sinoite (disilicon dinitride oxide), zinc-on-silicon substitution (Zn_Si); HSE06 (remark: the host's gap may be too narrow); acceptor ionization energy (0/−): 1.27 eV; transition level ε(0/−) measured down from the CBM: 5.33 eV; transition level ε(−/2−) measured from the VBM: 1.89 eV; transition level ε(−/2−) measured down from the CBM: 4.70 eV
β-Si3N4 (P63/m), Sc on Si's site, in its lowest form at each charge; HSE06 (remark: not checked against measurements); acceptor ionization energy (0/−): 0.59 eV; linear pressure coefficient of ε(0/-1) − E_VBM: -1 meV/GPa; shift per unit pressure of the (0/-1) trap depth measured from the conduction band edge, EC − ET: 15 meV/GPa
rutile tin(IV) oxide, interstitial silver atom (Ag_i); r²SCAN with HSE06 band edges + a hydrogenic model with r²SCAN's band mass (remark: a lower state may be missing; less sure for a partly filled d or f shell; the host's gap may be too narrow); transition level ε(+/0) measured from the VBM: 2.83 eV; donor ionization energy (+/0): 0.02 eV
diamond cubic Si (Fd-3m), Cd on Si's site; DD-RSH-CAM; transition level ε(+/0) measured from the VBM: 0.24 eV; donor ionization energy (+/0): 0.84 eV; acceptor ionization energy (0/−): 0.56 eV; transition level ε(0/−) measured down from the CBM: 0.53 eV [measured: Si (Fd-3m): defect level above the valence band = 0.55 eV (for Cd, acceptor), defect level below the conduction band = 0.45 eV (for Cd, acceptor)]
Nb on Mo's site beside a vacancy of Se in free-standing monolayer 2H-MoSe2; HSE06 (remark: such values missed their lab check); acceptor ionization energy (0/−): 0.64 eV; transition level ε(0/−) measured down from the CBM: 1.33 eV; Fermi-level position of the 0/-1 charge-state transition, with the vacuum level as zero: -5.08 eV
rock-salt magnesium monoxide, boron-vacancy pair (B_Mg–V_Mg), in its lowest form at each charge; DD-r²SCAN (remark: not checked against measurements); transition level ε(+/0) measured from the VBM: 1.22 eV; linear pressure coefficient of ε(+1/0) − E_VBM: -21 meV/GPa; shift per unit pressure of the (+1/0) trap depth measured from the conduction band edge, EC − ET: 86 meV/GPa
wurtzite AlN (P63mc), Ge on Al's site, in its lowest form at each charge; DD-r²SCAN (remark: not checked against measurements); transition level ε(+/−) measured from the VBM: 5.40 eV; linear pressure coefficient of ε(+1/-1) − E_VBM: 27 meV/GPa; shift per unit pressure of the (+1/-1) trap depth measured from the conduction band edge, EC − ET: 17 meV/GPa
substitutional Nb at the W site in a freestanding 2H-WS2 monolayer under a compressive biaxial strain of 2%; r²SCAN+rVV10 + SOC (remark: depends on the cell's size; a carrier spreads over the cell; such values missed their lab check); acceptor ionization energy (0/−): 0.46 eV; transition level ε(0/−) measured down from the CBM: 1.30 eV; Fermi-level position of the 0/-1 charge-state transition, with the vacuum level as zero: -5.19 eV
tetragonal PbTiO3 (P4mm), Ru on Ti's site; DD-RSH-CAM (remark: less sure for a partly filled d or f shell; a charge may not be stable); transition level ε(2−/4−) measured from the VBM: 3.73 eV; transition level ε(2−/4−) measured down from the CBM: 0.15 eV
zinc-blende Si0.5Ge0.5, silicon divacancy (V_Si–V_Si), an ordered alloy, net spin 1 μB at charge +1 and 0 μB at charge 0; DD-r²SCAN (remark: the same atoms are lower as another defect; it has rearranged away from the named sites; the spin is unsure; may be a broken-symmetry spin state); transition level ε(+/0) measured from the VBM: 0.05 eV; donor ionization energy (+/0): 1.05 eV
monoclinic ZrO2 (P21/c), Co on Zr's site, net spin 4 μB at charge +1 and 5 μB at charge 0; HSE06 (remark: the same atoms are lower as another defect; the spin is unsure; the host itself traps this carrier about as well); transition level ε(+/0) measured from the VBM: 0.56 eV; donor ionization energy (+/0): 4.73 eV
monoclinic hafnium(IV) oxide, palladium-on-hafnium substitution (Pd_Hf), net spin 2 μB at charge +2 and 1 μB at charge +1; HSE06 (remark: the host itself traps this carrier about as well); transition level ε(2+/+) measured from the VBM: 0.26 eV; transition level ε(2+/+) measured down from the CBM: 5.46 eV
2H-WSe2 (P63/mmc), Ni on W's site; DD-RSH-CAM (remark: less sure for a partly filled d or f shell; this method missed its lab check); acceptor ionization energy (0/−): 0.52 eV; transition level ε(0/−) measured down from the CBM: 0.99 eV; transition level ε(−/2−) measured from the VBM: 1.16 eV; transition level ε(−/2−) measured down from the CBM: 0.35 eV
trigonal Te (P3121), interstitial B; r²SCAN+rVV10 with HSE06 band edges (remark: an unsure finite-size correction; a lower state may be missing; spin-orbit coupling matters here, and is left out; a charge may not be stable; this method missed its lab check); transition level ε(+/0) measured from the VBM: 0.34 eV; donor ionization energy (+/0): 0.27 eV; acceptor ionization energy (0/−): 0.47 eV; transition level ε(0/−) measured down from the CBM: 0.14 eV
molybdenite (moly disulfide) (P6_3/mmc, No. 194), bismuth-on-molybdenum substitution (Bi_Mo); DD-RSH-CAM (remark: spin-orbit coupling matters here, and is left out; a charge may not be stable; this method missed its lab check); transition level ε(−/2−) measured from the VBM: 1.21 eV; transition level ε(−/2−) measured down from the CBM: 0.25 eV
bixbyite dysprosium sesquioxide, boron-on-oxygen substitution (B_O); G₀W₀@r²SCAN + r²SCAN relaxation energies (remark: an unsure finite-size correction; a charge may not be stable; the host's gap may be too narrow; the carriers probably lie mostly on the host's atoms; not converged with the cell's size; not checked against measurements; 4f levels left out); transition level ε(5+/4+) measured from the VBM: 2.71 eV; transition level ε(4+/3+) measured from the VBM: 2.69 eV
α-aluminum(III) oxide (R-3c, No. 167), tungsten-on-aluminum substitution (W_Al), in its lowest form at each charge; DD-r²SCAN (remark: not checked against measurements); transition level ε(2+/+) measured from the VBM: 3.98 eV; linear pressure coefficient of ε(+2/+1) − E_VBM: -3 meV/GPa; shift per unit pressure of the (+2/+1) trap depth measured from the conduction band edge, EC − ET: 53 meV/GPa
α-germanium(II) telluride (R3m, No. 160), interstitial silicon atom (Si_i); r²SCAN+rVV10 with HSE06 band edges (remark: a lower state may be missing; spin-orbit coupling matters here, and is left out; a charge may not be stable; the guest may have taken a host atom's site; this method missed its lab check); transition level ε(2+/+) measured from the VBM: 0.24 eV; transition level ε(2+/+) measured down from the CBM: 0.48 eV
Ge_Sn point defect in suspended monolayer 1T-SnSe2; HSE06 (remark: one charge is never the lowest in HSE06 (negative U); such values missed their lab check); transition level ε(2+/+) measured from the VBM: 0.50 eV; transition level ε(2+/+) measured down from the CBM: 1.02 eV; Fermi-level position of the +2/+1 charge-state transition, with the vacuum level as zero: -6.08 eV
single N-for-O substitution in amorphous-phase In2O3, at an O site originally bonded to In at 2.12 Å, In at 2.13 Å, In at 2.26 Å, In at 2.36 Å; r²SCAN (remark: a learned potential made the glass; not checked against measurements, and a related check on crystals missed; one site in one model); transition level ε(+/−) measured from the VBM: 0.61 eV
3C-carborundum (F-43m, No. 216), boron-boron pair (B_C–B_Si), in its lowest form at each charge; HSE06 (remark: not checked against measurements); transition level ε(+/0) measured from the VBM: 0.04 eV; linear pressure coefficient of ε(+1/0) − E_VBM: 4 meV/GPa; shift per unit pressure of the (+1/0) trap depth measured from the conduction band edge, EC − ET: -6 meV/GPa
ordered Ga0.125Al0.875N (Cm, No. 8), magnesium-on-gallium substitution (Mg_Ga), an ordered alloy; HSE06 (remark: the host's gap may be too narrow; not checked against measurements); acceptor ionization energy (0/−): 0.64 eV; transition level ε(0/−) measured down from the CBM: 4.59 eV
Ti_Mo–H_ad complex in free-standing monolayer 2H-MoTe2; rev-vdW-DF2 (remark: the same atoms are lower as another defect; such values missed their lab check); transition level ε(+/0) measured from the VBM: -0.17 eV; donor ionization energy (+/0): 1.27 eV; Fermi-level position of the +1/0 charge-state transition, with the vacuum level as zero: -5.25 eV; acceptor ionization energy (0/−): 0.43 eV; transition level ε(0/−) measured down from the CBM: 0.68 eV; Fermi-level position of the 0/-1 charge-state transition, with the vacuum level as zero: -4.65 eV
WO3 (tungstia) (P2_1/c, No. 14), titanium-on-tungsten substitution (Ti_W); DD-RSH-CAM (remark: less sure for a partly filled d or f shell; this method missed its lab check); transition level ε(2+/+) measured from the VBM: 1.44 eV; transition level ε(2+/+) measured down from the CBM: 2.45 eV
rutile TiO2 (P42/mnm), Pd on Ti's site; DD-RSH-CAM (remark: less sure for a partly filled d or f shell; a lower state may be missing); transition level ε(2−/4−) measured from the VBM: 3.60 eV; transition level ε(2−/4−) measured down from the CBM: 0.48 eV
Sn_S point defect in suspended monolayer 1T-SnS2; rev-vdW-DF2 (remark: such values missed their lab check); acceptor ionization energy (0/−): 1.77 eV; transition level ε(0/−) measured down from the CBM: -0.28 eV; Fermi-level position of the 0/-1 charge-state transition, with the vacuum level as zero: -5.18 eV; transition level ε(−/2−) measured from the VBM: 2.20 eV; transition level ε(−/2−) measured down from the CBM: -0.72 eV; Fermi-level position of the -1/-2 charge-state transition, with the vacuum level as zero: -4.74 eV
zinc-blende boron monoarsenide, nitrogen-on-arsenic substitution (N_As); DD-RSH-CAM (remark: a charge may not be stable); acceptor ionization energy (0/−): 1.73 eV; transition level ε(0/−) measured down from the CBM: 0.06 eV
nitrogen-on-oxygen substitutional defect in amorphous indium-gallium-zinc oxide (In:Ga:Zn molar ratio of 1:4:1), at an O site originally bonded to Ga at 1.83 Å, Ga at 1.87 Å, Ga at 1.97 Å; HSE06 (remark: a learned potential made the glass; not checked against measurements, and a related check on crystals missed; one site in one model); transition level ε(+/−) measured from the VBM: 1.67 eV
a-InGaZnO4 with interstitial O, at a site where it rests at charge 0 as a peroxide ion, with O bonded to Ga at 1.94 Å, In at 2.21 Å, and O bonded to In at 2.10 Å, Zn at 2.17 Å; r²SCAN (remark: a learned potential made the glass; not checked against measurements, and a related check on crystals missed; one site in one model); transition level ε(0/2−) measured from the VBM: 0.19 eV
ordered Hf0.5Zr0.5O2 (P2_1, No. 4), chromium-on-hafnium substitution (Cr_Hf), an ordered alloy; r²SCAN with HSE06 band edges (remark: less sure for a partly filled d or f shell; the host's gap may be too narrow; this method missed its lab check); transition level ε(2+/+) measured from the VBM: 0.88 eV; transition level ε(2+/+) measured down from the CBM: 4.83 eV; transition level ε(+/0) measured from the VBM: 1.47 eV; donor ionization energy (+/0): 4.24 eV; acceptor ionization energy (0/−): 2.01 eV; transition level ε(0/−) measured down from the CBM: 3.69 eV
alpha-quartz silicon(IV) oxide (P3_221, No. 154), interstitial silver atom (Ag_i); r²SCAN with HSE06 band edges (remark: a lower state may be missing; less sure for a partly filled d or f shell; an unsure finite-size correction; the carriers may be the host's own; a charge may not be stable; the host's gap may be too narrow); transition level ε(2+/+) measured from the VBM: 0.51 eV; transition level ε(2+/+) measured down from the CBM: 7.28 eV
alpha-gallium mononitride, mercury-on-gallium substitution (Hg_Ga); r²SCAN with HSE06 band edges (remark: the host's gap may be too narrow; this method missed its lab check); acceptor ionization energy (0/−): 0.93 eV; transition level ε(0/−) measured down from the CBM: 2.28 eV [measured: GaN (P63mc): defect level above the valence band = 0.41 eV (for Hg, acceptor); GaN (wurtzite, P63mc): defect level above the valence band = 0.41 eV (for Hg, acceptor, Ga site)]